Computed values

DFT-r2SCAN gives Pt on Si's site in diamond cubic Si (Fd-3m) (remark: may be far off, from a poor partition) a Bader charge on Pt for defect charge state q = +2 of -1.57 e, a Bader charge on Pt for defect charge state q = +1 of -1.73 e, a Bader charge on Pt for defect charge state q = 0 of -1.90 e and a Bader charge on Pt for defect charge state q = -1 of -2.04 e. ωB97X-D3(BJ) predicts that gaseous Zr(SiH3)(OMe)3 (name: trimethoxo(silyl)zirconium) has a zero-point energy correction of 4.055 eV. ωB97M-V//r2SCAN+rVV10 predicts that EtSH adsorbed on fluorinated monoclinic ZrO2(-111), with 18.0 F per nm² (coverage 0.75 per nm², intact) (remark: not checked against measurements; the surface is metastable, as it has a lower form; a bond of the surface opens) has an E_slab+ads − E_slab − E_ads,free of -0.93 eV. HSE06 + Boltzmann transport with a constant mean free path predicts that Hf5Ir3 (P6_3/mcm, hexagonal) (r2SCAN structure) (remark: the same calculation in r2SCAN missed its lab check; so anisotropic that a polycrystal's value can lie far from the mean) has an ordinary Hall coefficient for B ∥ a and ωcτ ≪ 1 at 295 K (RH < 0 for electrons) of -5.01 ×10⁻¹⁰ m³/C, a 295 K low-field ordinary Hall coefficient (B along c, electrons negative, holes positive) of -11.7 ×10⁻¹⁰ m³/C and a 295 K ordinary Hall coeff. (low field, avg. over directions, − for electrons, + for holes) of -7.25 ×10⁻¹⁰ m³/C.